Calculated properties

MnNi5Al in P4/mmm by PET-OMat-S (machine-learned potential) (remark: not the ground state) -> E_f -0.09 eV per atom
Cu2LuYSi2 in P-6m2, No. 187 by DFT-r2SCAN (remark: doubtful: it includes the strain energy of another functional's geometry) -> E_f -0.71 eV per atom
AuPt2 in Fd-3m, No. 227 by DFT-PBEsol -> E_f 0.24 eV per atom
Mn2CuGa in F-43m by DFT-PBEsol -> E_f -0.03 eV per atom
NiPt7 in Fm-3m, No. 225 by DFT-PBEsol -> E_f -0.02 eV per atom
ordered In0.875Ga0.125Se0.625S0.375 in P3m1, No. 156 by r2SCAN+rVV10 (remark: doubtful: it includes the strain energy of another functional's geometry) -> E_f -0.66 eV per atom
Y3PS2 in C2/c, No. 15 by MACE-MPA-0 (machine-learned potential) -> E_f -1.94 eV per atom
HfAgZn2 in Fm-3m by N12 -> E_f -0.05 eV per atom
BiPd12Y2P in I4/mmm, No. 139 by DFT-r2SCAN -> E_f -0.51 eV per atom
C6H5IN2 in P-1, No. 2 by DFT (LDA) -> E_f -0.09 eV per atom
Al2GaIn3Sb6 in C222, No. 21 by LAK (remark: doubtful: it includes the strain energy of another functional's geometry) -> E_f -0.27 eV per atom
Sn3S2SeTe3 in R3, No. 146 by BEEF-vdW -> E_f -0.18 eV per atom
ordered Sr0.5Ca1.5IrAgN in Fmmm, No. 69 by TPSS (remark: doubtful: it includes the strain energy of another functional's geometry) -> E_f -0.49 eV per atom
Ni2Pd2Ti3P4 in Pm, No. 6 by DFT-PBEsol -> E_f -0.98 eV per atom
Pt5Sc in P6/mmm, No. 191 by DFT-r2SCAN -> E_f -0.54 eV per atom
AlLaBaO4 in Imma, No. 74 by vdW-DF-C09 (remark: doubtful: it includes the strain energy of another functional's geometry) -> E_f -3.17 eV per atom
SrCd2Sb2 in P-3m1 by WC (remark: doubtful: it includes the strain energy of another functional's geometry) -> E_f -0.50 eV per atom
Sn7Fe7F34 in C2/m, No. 12 by DFT-HSE06 (remark: not the ground state) -> E_f -2.46 eV per atom
Sn2HgPbSeS3 in Cm, No. 8 by DFT-PBEsol -> E_f -0.38 eV per atom
FeMnNbSc in P4_2/mmc, No. 131 by DFT-PBEsol -> E_f -0.08 eV per atom
Bi2Zn2Mg in P-3m1, No. 164 by DFT-HSE06 (remark: doubtful: it includes the strain energy of another functional's geometry) -> E_f -0.05 eV per atom
Ga3In3PSb5 in Pmm2, No. 25 by DFT-r2SCAN -> E_f 0.05 eV per atom
Pb2Sn2HgS5 in Cm by DFT-r2SCAN -> E_f -0.47 eV per atom
Ir7Cd in Fm-3m by SevenNet-0 (machine-learned potential) -> E_f 0.12 eV per atom